Calculated properties

Crystal & Symmetry & Case & Theory & Remark & Result \\
\hline
amorphous In-Ga-Zn oxide (In:Ga:Zn = 2:1:3) & - & H atom (neighbours In at 1.84 Å (which has 4 O), In at 2.34 Å (5 O); nearest O at 2.51 and 2.78 Å) at an O vacancy holding one H (charge +1; as H on metal; the missing O was bonded to 2 In, 1 Ga and 1 Zn; nearest metals In at 2.1 Å, In at 2.3 Å, Ga at 2.3 Å, Zn at 3.0 Å and Zn at 3.4 Å) & r²SCAN & such values missed their lab check, which had only other elements; a learned potential made the glass & quadrupole coupling C_Q of ²H 0.039 MHz; field-gradient asymmetry η 0.20 \\
gas-phase reaction GeMe3(NiPr2) → GeHMe3 + iPrN=CMe2 & - & - & PBE0-D3(BJ) & not checked against measurements & activation enthalpy at 298 K (one step) 283.9 kJ/mol; activation entropy at 298 K and 1 bar (one step) -2 J/(mol K) \\
elementary step CCH2CH2CCCH2CHC* → CCH2CH2C* + CCH2CHC* on Ir(211) at an O precoverage of 3.7 nm⁻² & - & surface cell area 1.09 nm² & r2SCAN+rVV10//rev-vdW-DF2 & not checked against measurements; the layer rearranges into a higher form than its reference, and a lower one may exist & reaction energy (each species adsorbed separately) -0.64 eV \\
Ti(NH)I2(ads) on TiN(100) with N/Ti termination & - & - & RPBE//rev-vdW-DF2 & the same calculation in rev-vdW-DF2 missed its lab check & formation energy (against Ti(s), HI(g), NH3(g) and H2(g)) -3.77 eV \\
Ti(C6H6) on the Al-terminated (110) surface of Al3Ti & - & - & rev-vdW-DF2 & - & net Bader charge on the adsorbate 0.48 e; work function change on adsorption (one adsorbate per 1.4 nm²) -0.45 eV; highest harmonic wavenumber of the adsorbate 3117 cm-1 \\
a-In–Ga–Zn–O with cation ratio In:Ga:Zn = 1:1:2 & - & O atom (bonded to 2 In and 1 Ga; 3.30 Å from the defect) at an O vacancy holding one H (charge +1; as H on metal; the missing O was bonded to 1 In and 3 Zn; nearest metals Zn at 1.8 Å, In at 2.1 Å, Zn at 2.3 Å, Zn at 2.5 Å and Zn at 3.6 Å) & r²SCAN & such values missed their lab check; a learned potential made the glass & quadrupole coupling C_Q of ¹⁷O 6.05 MHz; field-gradient asymmetry η 0.40 \\
interstitial H atom in the vicinity of the a-ZrO2/a-SiO2 interface & - & 1.3 Å from interface 1 in a-SiO2, bonded to 1 O for q = +1 and to 1 Si for q = -1, EF at the VBM of a-ZrO2, relative to H2 molecules & HISS & one site in one model; its depth differs with its charge; not checked against measurements & formation energy (charge -1) 4.78 eV \\
clean Ru(0001) surface & - & reaction RuO4 → RuO3* + O* at a full inhibitor layer of hexafluoroacetylacetone (enol) (bound by Hhfac → C5HO2F6* + ½ H2; 2.5 per nm²), less one molecule per cell,, 1.57 nm² supercell & optB88-vdW//r2SCAN+rVV10 & not checked against measurements; from a constrained structure, not a true saddle; the inhibitors move aside, over an unknown barrier & transition-state energy (relative to the separated reactants) -3.62 eV; activation barrier (from the adsorbed state) 0.45 eV; shift of the transition-state energy by the inhibitor (inhibited less uninhibited surface, each at its best site) 0.94 eV \\
monoclinic HfO2 & P21/c & Rh on Hf's site & r²SCAN & - & distance from the Rh atom to its nearest neighbour, O (charge +2) 1.88 Å; displacement of the Rh atom from the lattice site (charge +2) 0.21 Å; distance from the Rh atom to its nearest neighbour, O (charge -1) 1.99 Å; displacement of the Rh atom from the lattice site (charge -1) 0.28 Å; distance from the Rh atom to its nearest neighbour, O (charge -3) 1.99 Å; displacement of the Rh atom from the lattice site (charge -3) 0.90 Å \\
amorphous form of InGaZnO4 & - & Zn atom (bonded to 4 O; 3.18 Å from the defect) at an O vacancy (charge 0; the missing O was bonded to 1 In, 1 Ga and 2 Zn; nearest metals Ga at 1.8 Å, In at 2.3 Å, Zn at 2.5 Å, Zn at 2.5 Å and Zn at 3.2 Å) & r²SCAN & such values missed their lab check; a learned potential made the glass & quadrupole coupling C_Q of ⁶⁷Zn 15.4 MHz; field-gradient asymmetry η 0.51 \\
boron substituting for a threefold-coordinated silicon atom bonded to three nitrogen atoms close to the interface of SiO2 on Si3N4 & - & at a depth of 2.0 Å in amorphous Si3N4 from interface 1 & HSE & one site in one model; not checked against measurements & passivation reaction energy (negative if exothermic) exchanging atoms with α-rhombohedral B and Si (Fermi level at mid-gap of amorphous Si3N4) -1.24 eV \\
a rearranged form of amorphous SiO2 with OH, after replacing 2.8 OH per nm² by F & - & 1.45 nm² cell & r2SCAN+rVV10 & one patch of a glass that a learned potential made & highest occupied level of the slab's upper half (relative to vacuum) -8.70 eV; lowest unoccupied level of the slab's upper half (relative to vacuum) -2.18 eV \\
Ti(OMe)4 adsorbed on bare NiAl(110) & - & coverage 1.08 per nm², intact & rev-vdW-DF2 & the same calculation in r2SCAN+rVV10 missed its lab check; counts from the monomer, though the vapour can be largely dimers & adsorption energy (negative if bound) -2.23 eV \\
a-InZnO (In:Zn = 1:5) & - & O atom (bonded to 1 In and 3 Zn; 3.01 Å from the defect) at an O vacancy holding one H (charge +1; as H on metal; the missing O was bonded to 4 Zn; nearest metals Zn at 2.0 Å, Zn at 2.1 Å, Zn at 2.2 Å, Zn at 2.6 Å and Zn at 3.6 Å) & r²SCAN & not checked against measurements; a learned potential made the glass; includes a lasting rearrangement of the glass; without the cell's charged background, about 0.2 eV higher per unit of positive charge; with the core hole its sign may differ & initial-state O 1s binding-energy shift (relative to its element's mean in the defect-free film) 0.32 eV; initial-state O 1s binding-energy shift (relative to the same atom without the defect) 0.02 eV \\
a-InZnO (In:Zn = 5:1) & - & Zn atom (bonded to 4 O; 2.95 Å from the defect) at interstitial H (charge -1; as H on metal; nearest metals In at 1.9 Å, In at 2.3 Å, Zn at 2.6 Å, Zn at 2.9 Å and In at 3.2 Å) & r²SCAN & not checked against measurements; a learned potential made the glass; usually not the lowest form at this charge; without the cell's charged background, about 0.2 eV higher per unit of positive charge; with the core hole its sign may differ & initial-state Zn 1s binding-energy shift (relative to its element's mean in the defect-free film) -0.35 eV; initial-state Zn 1s binding-energy shift (relative to the same atom without the defect) -0.02 eV \\
adsorbate-free anatase TiO2(101) & - & ordered monolayer of the thiol C2H6S (R-SH → RS* + H*, R = ethyl, H* on a surface anion), surface density 3.45 molecules per nm², 2 in each cell & optB88-vdW on rev-vdW-DF2 geometries & this kind of calculation missed its lab check; such changes were mostly too negative; protons moved, so the layer isn't quite the equation's product & change in work function on coating (the step in the vacuum level, with no band bending) -1.57 eV \\